First-principles data

Within r2SCAN+U and HSE06, LaCrSbO6 (space group Cc) is found to have an elastic constant C46 of 25.5 GPa.

Within r2SCAN+rVV10 and r2SCAN, Ba2MgSnS5 (space group Cmc21) is found to have an elastic constant C44 of 19.1 GPa, an elastic constant C55 of 24.3 GPa and an elastic constant C66 of 26.3 GPa.

C2H9Ag2N2S3Sb (space group Pc) was studied in r2SCAN+rVV10 and r2SCAN, where its elastic constant C11 equals 37.1 GPa, its elastic constant C12 equals 22.5 GPa, its elastic constant C13 equals 17.3 GPa, its elastic constant C22 equals 53.1 GPa, its elastic constant C23 equals 17.1 GPa and its elastic constant C33 equals 39.7 GPa.

lisiguangite (PtCuBiS3) was studied in DFT (r2SCAN), where its elastic constant C44 equals 19.9 GPa, its elastic constant C55 equals 39.6 GPa and its elastic constant C66 equals 41.6 GPa.

gamma-tellurium dioxide (space group P2_12_12_1, no. 19) was studied in DFT (r2SCAN), where its elastic constant C44 equals 46.3 GPa, its elastic constant C55 equals 42.2 GPa and its elastic constant C66 equals 28.4 GPa.

thulium formate (Tm(HCO2)3) (space group R3m, no. 160) was studied in DFT (r2SCAN), where its elastic constant C11 equals 166 GPa, its elastic constant C12 equals 89.1 GPa, its elastic constant C13 equals 58.9 GPa, its elastic constant C33 equals 151 GPa, its elastic constant C44 equals 40.0 GPa and its elastic constant C14 equals -7.6 GPa.

Within DFT (r2SCAN), TaZn2N3 (space group Cmc2_1, no. 36) is found to have an elastic constant C11 of 234 GPa, an elastic constant C12 of 109 GPa, an elastic constant C13 of 108 GPa, an elastic constant C22 of 244 GPa, an elastic constant C23 of 126 GPa and an elastic constant C33 of 253 GPa.

Within r2SCAN and HSE06, CuSr2Si2O7 (space group P-42_1m, no. 113) is found to have an elastic constant C11 of 170 GPa, an elastic constant C12 of 83.7 GPa, an elastic constant C13 of 59.1 GPa, an elastic constant C33 of 139 GPa, an elastic constant C44 of 36.6 GPa and an elastic constant C66 of 58.2 GPa.

Within r2SCAN+rVV10 and r2SCAN, HgBaGeSe4 (space group Ama2, no. 40) is found to have an elastic constant C11 of 45.5 GPa, an elastic constant C12 of 19.4 GPa, an elastic constant C13 of 25.8 GPa, an elastic constant C22 of 51.9 GPa, an elastic constant C23 of 22.5 GPa and an elastic constant C33 of 69.0 GPa.

AlLa3S6 (space group Cmc2_1, no. 36) was studied in r2SCAN+rVV10 and r2SCAN, where its elastic constant C44 equals 22.6 GPa, its elastic constant C55 equals 19.3 GPa and its elastic constant C66 equals 21.8 GPa.

Be2TeSe (space group P-4m2, no. 115) was studied in DFT (r2SCAN), where its elastic constant C11 equals 140 GPa, its elastic constant C12 equals 19.5 GPa, its elastic constant C13 equals 44.0 GPa, its elastic constant C33 equals 115 GPa, its elastic constant C44 equals 59.4 GPa and its elastic constant C66 equals 35.8 GPa.

InHoBa2Se5 (space group Cmc2_1, no. 36) was studied in r2SCAN+rVV10 and r2SCAN, where its elastic constant C11 equals 90.4 GPa, its elastic constant C12 equals 23.5 GPa, its elastic constant C13 equals 32.6 GPa, its elastic constant C22 equals 55.4 GPa, its elastic constant C23 equals 28.3 GPa and its elastic constant C33 equals 62.3 GPa.